| compound | system | method | remark | result |
|---|---|---|---|---|
| near-interfacial oxygen vacancy in the Al2SiO5/GaN(0001) system | depth 4.8 Å in a-Al2SiO5 from interface 2 with the N face (000-1) of GaN, site with 3 Al neighbours | DFT-HSE06 | one site in one model; this method missed its lab check | isotropic Al-27 hyperfine coupling of the atom with the most spin (charge state +1) 896.7 MHz |
| V_As near the In0.5Al0.5As/In0.5Ga0.5As(001) interface, with the In0.5Al0.5As pseudomorphic | 8.1 Å from interface 2 on the In0.5Al0.5As side, at a site with 2 Al and 2 In nearest neighbours | DFT-HSE06 | one site in one model; this method missed its lab check | isotropic Al-27 hyperfine coupling of the atom with the most spin (charge state 0) 451.8 MHz |
| near-interface O vacancy in Al2O3/Si(001) | depth 2.3 Å in a-Al2O3 from interface 2, the lower face of Si(001), with 3 Al nearest neighbours | DFT-HSE06 | one site in one model; this method missed its lab check | isotropic Al-27 hyperfine coupling of the atom with the most spin (charge state +1) 1369.2 MHz |